Computed values

Q: What does PBEsol give for TaMoInC (space group P-3m1)?
A: The lowest optical phonon frequency at Γ (imaginary shown as negative) is 60.79 cm⁻¹, the ρab (phonon-limited, 300 K) is 25.85 μΩ cm, the phonon-limited electrical resistivity ρc at 300 K is 194.9 μΩ cm, the electron-phonon coupling parameter is 0.610 and the 300 K electron mean free path is 4.118 nm.

Task: estimate the optB88-vdW result for ordered GeS1.5Te0.5 (space group Pm).
Answer: average volume per atom 23.2 Å3/atom